Computed values

A pair made of a N-on-O substitution and a La-on-Hf substitution (NO–LaHf) in zircon-type hafnium orthosilicate (lowest-energy configuration for each charge state) was studied in DFT-HSE06 (remark: the pair may not be bound; not checked against measurements), where its relaxation volume of the defect with charge -1, electron chemical potential at the VBM equals 20.2 Å3 and its defect relaxation volume in charge state -1 at E_F = E_CBM equals 16.2 Å3.
A pair made of interstitial H and a S-on-O substitution (H_i–S_O) in low quartz (silicon dioxide) (spin state with total moment 1 μB for defect charge 0 and 0 μB for defect charge -1, metastable form of the defect at charge -1) was studied in HISS (remark: one charge is never the lowest (negative U); one vibration describes it poorly; such values missed their lab check), where its electron–phonon coupling strength (Huang–Rhys factor) in charge state 0, from the geometry of charge state -1 equals 69, its energy of the effective phonon mode at charge 0, 1D configuration coordinate for the 0/-1 transition equals 35 meV, its electron–phonon coupling strength (Huang–Rhys factor) in charge state -1, from the geometry of charge state 0 equals 38, its energy of the effective phonon mode at charge -1, 1D configuration coordinate for the 0/-1 transition equals 69 meV and its 0 K emission peak width (FWHM) for capture of a VBM hole by the -1 charge state equals 0.71 eV.
Within RPBE-D3//r2SCAN+rVV10, COS/Si(111):H, with each top-layer Si bonded to a single H (associative (non-dissociative) adsorption at 0.87 nm⁻²) (remark: not checked against measurements) is found to have a binding energy to the surface (negative if bound) of -0.17 eV.
A pair made of interstitial Li and a Ba-on-Hf substitution (Li_i–Ba_Hf) in monoclinic hafnia (lowest-energy configuration for each charge state) was studied in DFT-HSE06 (remark: it may have changed its form; not checked against measurements), where its change in defect formation energy at +2% biaxial strain in the (001) plane for charge state -1, with the Fermi level at the VBM equals -798 meV.
Within rev-vdW-DF2, solid Mo(C5H8N2)(CO)5 (C5H8N2 has SMILES Cn1[c-][n+](C)cc1) (molecular crystal, space group Cc, 4 formula units per primitive cell, hypothetical packing copied from the Cr analogue) (remark: this method missed its lab check on differences between like compounds; this functional's sublimation energies depend on the pseudopotentials) is found to have an electronic energy change on sublimation (no vibrational terms) of 111.0 kJ mol⁻¹, a molar sublimation enthalpy Δ_subH_m(298 K) of 105.5 kJ mol⁻¹, a crystal dissociation energy into unrelaxed monomers of 114.1 kJ mol⁻¹ and an energy change upon gas-phase geometry optimization of a molecule extracted from the crystal of -3.1 kJ mol⁻¹.
Within DFT-HSE06, a pair made of a Ga vacancy and a Sn-on-Ga substitution (VGa–SnGa) in alpha-gallium(III) nitride (charge 0, spin 1, about Cs symmetry, nucleus: N with 3 Ga at 1.92 to 1.93 Å, with the most spin, mean of 2 alike) is found to have a p-projected spin magnetization within the atom's PAW sphere of 0.546 electrons.
Within transition-state theory on r2SCAN+rVV10, an individual Ag adatom on the (2×1) reconstruction of Ge(100) with all dimer atoms singly H-terminated (remark: this method missed its lab check on barriers; a lower route may have been missed; it lies within the top layers, so is no ordinary adatom; it has partly or wholly broken a bond of the surface; may depend on the cell and k-mesh; the prefactor is assumed, and may be tenfold off) is found to have a hopping rate per path in the second easiest direction at 25 °C of 0.46 s⁻¹, a hopping rate per path in the second easiest direction at 100 °C of 140 s⁻¹, a hopping rate per path in the second easiest direction at 250 °C of 99000 s⁻¹ and a hopping rate per path in the second easiest direction at 400 °C of 3.7e+06 s⁻¹.
Within HSE06 on r2SCAN geometries, an O atom (bonded to 1 In and 2 Ga; 2.67 Å from the defect) at an O vacancy (charge +2; the missing O was bonded to 2 In and 2 Ga; nearest metals In at 2.2 Å, Ga at 2.3 Å, Ga at 2.4 Å, In at 2.7 Å and Ga at 3.3 Å) in InGaZnO4 with an amorphous structure (remark: such values missed their lab check; a learned potential made the glass) is found to have a nuclear quadrupole coupling constant C_Q of ¹⁷O of -4.86 MHz.
An O atom (bonded to 4 In; 3.72 Å from the defect) at interstitial H (charge -1; as a hydroxyl; nearest metals In at 2.4 Å, In at 2.7 Å, In at 2.8 Å, Ga at 2.9 Å and In at 3.4 Å) in non-crystalline In–Ga–Zn oxide with [In]:[Ga]:[Zn] = 10:1:1 was studied in LAK on r2SCAN geometries (remark: such values missed their lab check; a learned potential made the glass; the structure isn't a minimum in HSE06; it may ionize in a larger cell; metals trap two of the electrons, and in HSE06 such forms are almost never as stable as charge +1; includes a lasting rearrangement of the glass), where its nuclear quadrupole coupling constant C_Q of ¹⁷O equals -3.45 MHz.
TaAl3 [I4/mmm] (D022 structure, in compression along [100], other stresses relaxed) was studied in DFT-r2SCAN, where its true compressive stress at 0.8% compression equals 1.81 GPa, its true compressive stress at 2% compression equals 4.56 GPa, its true compressive stress at 4% compression equals 9.21 GPa, its true compressive stress at 6% compression equals 13.8 GPa, its true compressive stress at 8% compression equals 17.8 GPa and its true compressive stress at 10% compression equals 20.9 GPa.
Within CCSD(T)//ωB97X-D3(BJ), gaseous Se(NHMe)(NEtMe) (name: (ethylmethylamido)(methylamido)selenium) (remark: not checked against measurements; the ion is at best metastable) is found to have an adiabatic IP of 7.28 eV, an adiabatic electron affinity EA_ad (anion fragments into a weakly bound complex) of -0.13 eV and an E(neutral) − E(anion) at the optimised anion geometry (weakly bound fragments) of 2.17 eV.
A Zn atom (neighbours O at 2.02, 2.03, 2.06, 2.07 and 2.14 Å; nearest metal Ga at 2.72 Å) in non-crystalline In–Ga–Zn oxide with [In]:[Ga]:[Zn] = 1:4:1 (quenched sample no. 5, free of defects) was studied in HSE06 ΔSCF on r2SCAN geometries (remark: not checked against measurements; a learned potential made the glass), where its Zn 2p XPS binding energy shift vs. the mean over Zn atoms in the defect-free film equals -0.43 eV.